Simulation summary

Au1 In4 Ni1 (P4/mmm)
functional: PBEsol+DMFT
long-time d-shell moment in the paramagnet (maximum over sites): 0.040 μB
largest instantaneous d-shell magnetic moment: 0.949 μB
mass enhancement m*/m: 1.076

Fe11Si5 (Pm-3m), Os substituting for Fe (next to 3 Fe and 5 Si), 1 in 22
functional: PBEsol+DMFT
long-time d-shell moment in the paramagnet (maximum over sites): 2.403 μB
largest instantaneous d-shell magnetic moment: 2.649 μB

B2 Co3 Mn1 (Fmm2), neutral B monovacancy, 36-atom supercell
functional: PBEsol+DMFT
long-time d-shell moment in the paramagnet (maximum over sites): 2.571 μB
largest instantaneous d-shell magnetic moment: 3.001 μB

D019 Mn3Ge, substitutional Pt impurity at the Ge site, 1 in every 6 substituted
functional: PBEsol+DMFT
long-time d-shell moment in the paramagnet (maximum over sites): 3.229 μB
largest instantaneous d-shell magnetic moment: 3.472 μB

Nb1 Pt1 Si1 (Pnma)
functional: PBEsol+DMFT
long-time d-shell moment in the paramagnet (maximum over sites): 0.134 μB
largest instantaneous d-shell magnetic moment: 1.742 μB
mass enhancement m*/m: 1.098

Co1 Cu1 Sn4 (P4/mmm), (101) slab, t_film = 3.6 Å
functional: PBEsol+DMFT
long-time d-shell moment in the paramagnet (maximum over sites): 0.791 μB
largest instantaneous d-shell magnetic moment: 1.550 μB
mass enhancement m*/m: 1.655

L21 MnCo2Al
functional: PBEsol+DMFT
long-time d-shell moment in the paramagnet (maximum over sites): 3.191 μB
largest instantaneous d-shell magnetic moment: 3.423 μB

Co2 Ni8 Pt1 (C2/m), (001) slab, t_film = 5.4 Å
functional: PBEsol+DMFT
long-time d-shell moment in the paramagnet (maximum over sites): 1.725 μB
largest instantaneous d-shell magnetic moment: 1.911 μB
mass enhancement m*/m: 3.899

As4 La2 Rh3 V1 (P-4m2), neutral La monovacancy, 30-atom supercell
functional: PBEsol+DMFT
long-time d-shell moment in the paramagnet (maximum over sites): 1.645 μB
largest instantaneous d-shell magnetic moment: 2.457 μB

Ni1 O2 Te1 (R-3m), substitutional N impurity at the O site, 1 in every 16 substituted
functional: PBEsol+DMFT
long-time d-shell moment in the paramagnet (maximum over sites): 1.851 μB
largest instantaneous d-shell magnetic moment: 1.894 μB

Au2 In1 Ti3 (P4/mmm), neutral Ti on the In site, 24-atom supercell
functional: PBEsol+DMFT
long-time d-shell moment in the paramagnet (maximum over sites): 0.498 μB
largest instantaneous d-shell magnetic moment: 1.729 μB

Mn1 Se4 Sn1 Zn1 (Imma), substitutional Li impurity at the Zn site, 1 in every 4 substituted
functional: PBEsol+DMFT
long-time d-shell moment in the paramagnet (maximum over sites): 4.416 μB
largest instantaneous d-shell magnetic moment: 4.469 μB